Calculated properties

VPt3Se6Te2 [P3m1], under uniaxial strain of -2% in the [11-20] direction
functional: HSE06+D3(BJ)
maximum local spin moment: 1.941 Bohr magnetons